Calculated properties

| Crystal | Space group | Case | Functional | Remark | Result |
|---|---|---|---|---|---|
| 4H-SiC | - | P replacing Si paired with interstitial O, 4H polytype, charge 0, spin 1/2, on the hexagonal site of Si, about Cs symmetry, nucleus: C with 1 P at 1.81 Å and 3 Si at 1.90 Å, 1.81 Å from the atom with the most spin, mean of 2 alike | r2SCAN on HSE06 geometries | this charge is never the stable one; in a test radical the isotropic part was over 25% off the all-electron value | ¹³C Fermi contact term a 60.7 MHz; b(¹³C) (where A∥ = a + 2b) 3.35 MHz |
| the reaction H2O* + F* → HF* + OH* on Co(0001) | - | - | RPBE//rev-vdW-DF2 | - | ΔE‡ from the separately adsorbed reactants 0.28 eV |
| amorphous In-Ga-Zn-O (In:Ga:Zn = 3:1:1) | - | O atom (bonded to 3 In; 2.07 Å from the defect) at interstitial H (charge +1; as a hydroxyl; nearest metals In at 2.6 Å, In at 2.7 Å, Zn at 2.9 Å, In at 2.9 Å and In at 3.1 Å) | DFT (r2SCAN) | such values missed their lab check; a learned potential made the glass | C_Q(¹⁷O) 5.35 MHz; quadrupolar asymmetry 0.30 |
| Au substituted at the Ta position in non-crystalline Ta₄N₅ | - | average over sites | PBEsol on r2SCAN geometries | not checked against measurements; a learned potential made the glass; only 1 site gave a value; sites were chosen for an easy hop of the host's atom | energy barrier for hopping into an adjacent Ta vacancy 0.91 eV |
| single indium solute atom on a substitutional site 2.1 Å below the (111) surface of copper | - | - | r2SCAN+rVV10 on rescaled rev-vdW-DF2 geometries | the same calculation in rev-vdW-DF2 missed its lab check on pure metals | substitutional impurity formation energy (μ_In set by gaseous InH₃ minus 3/2 H₂, μ_Cu by bulk solid Cu) -1.56 eV; ΔE_seg (this site minus the equivalent site at 4.1 Å depth) 0.05 eV |
| amorphous In-Ga-Zn-O (In:Ga:Zn = 1:3:2) | - | O atom (bonded to 1 In and 2 Ga; 3.01 Å from the defect) at an O vacancy (charge 0; the missing O was bonded to 1 In, 1 Ga and 2 Zn; nearest metals Ga at 1.5 Å, Zn at 1.5 Å, Zn at 2.3 Å, In at 2.7 Å and Ga at 3.4 Å) | LAK on r2SCAN geometries | such values missed their lab check; a learned potential made the glass | C_Q(¹⁷O) 5.22 MHz |
| B2 LuPd | - | cell and coordinates from the r²SCAN meta-GGA | DFT (PBEsol) | - | average carrier speed at the Fermi level 8.19 ×10⁵ m/s |
| BAs | F4̄3m | under [100] uniaxial tensile stress | DFT (r2SCAN) | - | true tensile stress σ at ε = 1% 2.63 GPa; true tensile stress σ at ε = 2.5% 6.57 GPa; true tensile stress σ at ε = 5% 13.1 GPa; true tensile stress σ at ε = 7.5% 19.4 GPa; true tensile stress σ at ε = 10% 25.3 GPa; true tensile stress σ at ε = 12.5% 30.9 GPa |